DFT results

Formula, Space group, System, Theory, Remark, Result, expt.
Mn3FeSi4, R3, (11-20) surface, DFT (r2SCAN), -, γ_surf 1.78 J m-2, -
tetragonal PbCs2Br4, I4/mmm, -, AFQMC on cohesion (with the RPA's size correction), -, cohesive energy from auxiliary-field quantum Monte Carlo 3.12 eV per atom; relative correlation contribution to the cohesive energy 32.6 %, -
triclinic sodium orthostannate (Na4SnO4), P-1, -, DFT (r2SCAN), -, bulk modulus 54 GPa, -
trigonal AlSiCN, P3m1, spin-paired calculation, DFT (r2SCAN), -, calculated bandgap energy 0.84 eV, -
tetragonal AlIn3N4(1 1 1), I-42m, -, DFT (r2SCAN), may be polar, γ_surf 2.13 J m-2, -
AgPSe3, C2/m, -, DFT (r2SCAN), -, calculated bandgap energy 0.99 eV, -
monoclinic Au5Pd2(1 0 0), C2/c, -, DFT (r2SCAN), -, γ_surf 1.28 J m-2, -
cubic Ni7As(1 1 0), Fm-3m, -, DFT (r2SCAN), -, γ_surf 2.04 J m-2, -
YZrN2, R-3m, -, DFT (r2SCAN), -, E_f -1.97 eV per atom, -
AcBi3S6, P21/m, -, r2SCAN+rVV10, -, D_calc 6.53 g/cm^3; ΔE vs. competing phases -6 meV atom⁻¹; atomization energy per atom 3.98 eV per atom, -
rhombohedral Ti4CN3(01-18), R-3m, -, DFT (r2SCAN), -, γ_surf 1.57 J m-2, -
tetragonal GaNa2H5, I41/amd, -, hybrid DFT (HSE06), -, calculated minimum direct band gap 5.21 eV, -
hexagonal ScMnO3, P63cm, -, DFT (r2SCAN), -, D_calc 4.50 g/cm^3; ΔE vs. competing phases -28 meV atom⁻¹; atomization energy per atom 6.15 eV per atom, density = 4350 kg/m³
trigonal Ta2FeS6, P-31m, -, r2SCAN+U, -, maximum local magnetic moment 3.51 μB; magnetization 0.00 T; energy by which FM order is favored over the best competing order -21 meV per magnetic atom, -
IrAsTe, P213, -, DFT (r2SCAN), -, net magnetic moment μ 0.00 μB per atom, -
L10 PtCo, P4/mmm, -, DFT (r2SCAN), -, D_calc 15.79 g/cm^3; ΔE vs. competing phases 3 meV atom⁻¹; atomization energy per atom 5.34 eV per atom; density of states at the Fermi energy 0.70 per eV per atom, "PtCo (phase not stated): density = 15.74 g/cm³ (annealed, partially ordered)"